Simulation summary

With r²SCAN+rVV10, we obtain for the reaction [C5H8O2]H* + RuO4 → [C5H8O2]ORuO2(OH)* at a full inhibitor layer of pivalic acid (bound by tBuCOOH + OH* → C5H9O2* + H2O; 2.8 per nm²), less one molecule per cell, on amorphous SiO2 with 4.1 OH per nm² (1.45 nm² cell) (remark: one patch of a glass that a learned potential made; the slab has a lower form) a reacting H-O distance at the transition state of 1.11 Å, a reacting C-O distance at the transition state of 2.45 Å and a reacting C-H distance at the transition state of 1.50 Å.